Simulation summary

compound  case  method  remark  electric quadrupole coupling constant C_Q of the O-17 nucleus [MHz]
underdense amorphous InGaZnO4 of density 5.53 g/cm³  O atom (bonded to 1 Ga and 3 Zn; 2.66 Å from the defect) at an O vacancy (charge +2; the missing O was bonded to 2 Ga and 3 Zn; nearest metals Zn at 2.1 Å, Ga at 2.2 Å, Zn at 2.4 Å, Zn at 2.4 Å and Ga at 2.8 Å)  LAK on r²SCAN geometries  such values missed their lab check; a learned potential made the glass; includes a lasting rearrangement of the glass  -2.54